With r2SCAN+rVV10//rev-vdW-DF2, we obtain for *CH₂CCH → *CHCCH + *H over Ru(101̄1) (remark: the same calculation in rev-vdW-DF2 missed its lab check) a reaction barrier measured from the adsorbed reactant of 0.37 eV. Calculations on the reaction MoO2(acac)2* → MoO2(CH3C(O)CC(CH3)O)(acac)* + H* on Mo(110) precovered with 11.4 Si per nm² (1.75 nm² cell, acac: acetylacetonate) with RPBE//rev-vdW-DF2 (remark: the barrier may be too high, as the path starts above the reactants' lowest state) yield a reaction barrier measured from the adsorbed reactant of 3.37 eV and a transition-state energy relative to the gas-phase reactant of 1.74 eV.